DFT results

With mTASK, we obtain for the (100) facet of KBiO<sub>2</sub> in C2/c, #15 (15.9 Å film) a calculated band gap of 3.32 eV.
With r²SCAN, we obtain for the (001) surface of Au2Ag in I4/mmm (18.4 Å film) a density of states within about 0.2 eV of the Fermi level of 0.270 states/eV per atom.
Calculations on the (11-20) facet of Zr<sub>4</sub>CuC<sub>2</sub>N in R-3m, #166 (6.6 Å film) with HISS yield a density of states within about 0.2 eV of the Fermi level of 0.370 states/eV per atom.
With PBEsol, we obtain for a neutral Ru vacancy (next to 8 Al, 1 Co and 5 Ru) in NbRu3Co2Al4 in P4mm (40-atom cell) a density of states within about 0.4 eV of the Fermi level of 0.607 states/eV per atom.
Calculations on the (010) facet of Rb<sub>2</sub>PdO<sub>2</sub> in Immm, #71 (12.3 Å film) with HSE06 yield an electron affinity of 1.46 eV.
With LDA, we obtain for a neutral Sb vacancy (site 2 of 4) in Ge<sub>2</sub>Sb<sub>4</sub>STe<sub>7</sub> in Cm, #8 (42-atom cell, from the pure elements) (remark: doubtful: it includes the strain energy of another functional's geometry) a defect formation energy of 1.60 eV.
Calculations on La<sub>2</sub>FeZnO<sub>6</sub> in R-3, #148 with r²SCAN yield a lattice constant a of 5.570 Å and a lattice constant c of 13.32 Å.
With HSE06, we obtain for an I atom occupying a S lattice site in 2H-niobium disulphide in P6<sub>3</sub>/mmc, #194 (1 in 16) (remark: doubtful: it includes the strain energy of another functional's geometry) a substitution energy of -0.21 eV.
Calculations on the (001) facet of YFe<sub>4</sub>Sn<sub>6</sub> in I-42m, #121 (9.4 Å film) with PBEsol yield a density of states within about 0.2 eV of the Fermi level of 0.764 states/eV per atom, a spin polarisation near the Fermi level of -29.69 % and a largest spin moment on one atom of 1.859 μB.
Calculations on TiRe3Pd10Cu2 in Pmmm with SevenNet-l3i5 (machine-learned potential) yield a bulk modulus of 189 GPa.
With HISS, we obtain for the (110) facet of Heusler TaCo<sub>2</sub>Al (4.2 Å film) an ionization energy of 5.10 eV.
With DD-PBE0, we obtain for Mg<sub>6</sub>CdZnS<sub>8</sub> in P4/mmm, #123 a calculated widest gap near the Fermi level of 1.407 eV and a calculated gap between filled and empty levels of 1.407 eV.